Crystal & Case & Theory & Remark & Minimum energy thermochemically required for the reaction at 0 K [eV] \\
\hline
the gas-phase ion-pair formation e⁻ + OCH3 → CH3⁺ + O⁻ + e⁻ & parent molecule: methoxy radical & ωB97M-V//ωB97X-D3(BJ) & not checked against measurements & 12.20 \\
process InCl$_{2}$(NH$_{3}$)(g) + e⁻ → InCl(NH$_{3}$)(g) + Cl⁺(g) + 2e⁻ & - & ωB97M-V//ωB97X-D3(BJ) & not checked against measurements & 15.32 \\
Cl-loss channel forming SiFI⁻ in DEA to gaseous SiFClI & - & PBE0-D3(BJ)//ωB97X-D3(BJ) & not checked against measurements & 1.72 \\
the gas-phase ion-pair formation e⁻ + SiCl2(OiPr) → SiCl(OiPr)⁺ + Cl⁻ + e⁻ & - & PBE0-D3(BJ)//ωB97X-D3(BJ) & not checked against measurements & 8.06 \\
gas-phase ion-pair formation e⁻ + B(OiPr) → B⁻ + OiPr⁺ (rearranged) + e⁻ & - & ωB97M-V//ωB97X-D3(BJ) & not checked against measurements & 11.64 \\
gas-phase dissociative electron attachment e⁻ + Ta(NtBu)Br → Ta(NtBu)⁻ + Br & - & r2SCAN-D4//ωB97X-D3(BJ) & not checked against measurements; a ground state's spin is unsure & 3.57 \\
the gas-phase dissociative ionization e⁻ + SnCl3(NSi2H6) → SnCl3 + NSi2H6⁺ (rearranged) + 2 e⁻ & - & r2SCAN-D4//ωB97X-D3(BJ) & not checked against measurements & 9.01 \\
the gas-phase dissociative ionization e⁻ + MoI5 → MoI4 + I⁺ + 2 e⁻ & - & CCSD(T)//ωB97X-D3(BJ) & not checked against measurements; some of this molecule's thresholds have a large triples correction; includes a large, rough spin-orbit shift & 10.89 \\
the gas-phase dissociative electron attachment e⁻ + RuCl2(NH2) → RuCl2 + NH2⁻ & - & ωB97M-V//ωB97X-D3(BJ) & not checked against measurements & 1.51 \\
gas-phase dissociative ionization e⁻ + GaMe2(OH) → GaMe2 + OH⁺ + 2 e⁻ & - & PBE0-D3(BJ)//ωB97X-D3(BJ) & not checked against measurements & 17.47 \\
H-atom loss on electron ionization of gaseous SiHCl$_{2}$Br (products: SiCl$_{2}$Br⁺ + H + 2 e⁻) & - & CCSD(T)//ωB97X-D3(BJ) & not checked against measurements & 11.62 \\
the gas-phase dissociative electron attachment e⁻ + NFBr → NF + Br⁻ & - & PBE0-D3(BJ)//ωB97X-D3(BJ) & not checked against measurements & -1.73 \\
the gas-phase dissociative electron attachment e⁻ + TiCl3(NCO) → TiCl2(NCO) + Cl⁻ & - & B2GP-PLYP-D3(BJ)//ωB97X-D3(BJ) & not checked against measurements & 0.55 \\
gas-phase dissociative ionization e⁻ + MeC≡CMe → CH3CCCH2⁺ + H + 2 e⁻ & parent molecule: 2-butyne & r2SCAN-D4//ωB97X-D3(BJ) & - & 11.44 \\
the gas-phase dissociative electron attachment e⁻ + CF2I2 → CFI2⁻ + F & - & CCSD(T)//ωB97X-D3(BJ) & not checked against measurements & 2.17 \\
gas-phase dissociative ionization e⁻ + HfCpMe3 → HfCpMe2⁺ + CH3 + 2 e⁻ & - & r2SCAN-D4//ωB97X-D3(BJ) & not checked against measurements & 9.13 \\
neutral loss of NH$_{3}$ on electron ionization of gaseous TiF$_{4}$(NH$_{3}$) (products: TiF$_{4}$⁺ + NH$_{3}$ + 2 e⁻) & - & r2SCAN-D4//ωB97X-D3(BJ) & not checked against measurements & 15.08 \\
gas-phase ion-pair formation e⁻ + IrCp(CO)(NH3) → IrCp(CO)⁻ + NH3⁺ + e⁻ & - & PBE0-D3(BJ)//ωB97X-D3(BJ) & not checked against measurements & 9.99 \\
gas-phase dissociative ionization e⁻ + MgH(iPr) → Mg(iPr)⁺ + H + 2 e⁻ & - & r2SCAN-D4//ωB97X-D3(BJ) & not checked against measurements & 9.13 \\
the gas-phase dissociative electron attachment e⁻ + AlMe(OEt) → AlMe + OEt⁻ & - & PBE0-D3(BJ)//ωB97X-D3(BJ) & not checked against measurements & 1.83 \\
gas-phase ion-pair formation e⁻ + HfCp(NH2)2 → Hf(NH2)2⁺ + Cp⁻ + e⁻ & - & ωB97M-V//ωB97X-D3(BJ) & not checked against measurements & 8.81 \\
dissociative electron attachment to gas-phase Ir(NH$_{2}$)$_{2}$ forming NH$_{2}$⁻ and Ir(NH$_{2}$) & - & B2GP-PLYP-D3(BJ)//ωB97X-D3(BJ) & not checked against measurements & 3.03 \\
gas-phase dissociative ionization e⁻ + MoO2Cl2(SMe2) → MoO2Cl(SMe2) + Cl⁺ + 2 e⁻ & - & ωB97M-V//ωB97X-D3(BJ) & not checked against measurements & 16.21 \\
the gas-phase ion-pair formation e⁻ + VO(OiPr) → VO⁻ + OiPr⁺ (rearranged) + e⁻ & - & r2SCAN-D4//ωB97X-D3(BJ) & not checked against measurements & 8.62 \\
electron-induced dipolar dissociation of gaseous RuO(OH)$_{2}$ into O⁻ and Ru(OH)$_{2}$⁺ & - & B2GP-PLYP-D3(BJ)//ωB97X-D3(BJ) & not checked against measurements; a ground state's spin is unsure & 12.16 \\
gas-phase dissociative electron attachment e⁻ + ZnEt(SH) → Zn(SH)⁻ + C2H5 & - & r2SCAN-D4//ωB97X-D3(BJ) & not checked against measurements & 1.00 \\
gas-phase dissociative electron attachment e⁻ + MoO2EtCl → MoO2Cl + C2H5⁻ & - & r2SCAN-D4//ωB97X-D3(BJ) & not checked against measurements & 3.21 \\
dissociative electron attachment to gas-phase ZrOBr$_{2}$ yielding Br⁻ and ZrOBr & - & ωB97M-V//ωB97X-D3(BJ) & not checked against measurements & 1.16 \\
gas-phase dissociative ionization e⁻ + SbH2(SiMe3) → SbH(SiMe3)⁺ (rearranged) + H + 2 e⁻ & - & r2SCAN-D4//ωB97X-D3(BJ) & not checked against measurements & 10.25 \\
gas-phase ion-pair formation e⁻ + TiMe2 → TiMe⁺ + CH3⁻ + e⁻ & - & PBE0-D3(BJ)//ωB97X-D3(BJ) & not checked against measurements & 9.12 \\
the gas-phase dissociative electron attachment e⁻ + SiCl2(OEt) → SiCl(OEt) + Cl⁻ & - & ωB97M-V//ωB97X-D3(BJ) & not checked against measurements & -1.03 \\
the gas-phase dissociative electron attachment e⁻ + SnHBr3 → SnBr3 + H⁻ & - & ωB97M-V//ωB97X-D3(BJ) & not checked against measurements & 2.06 \\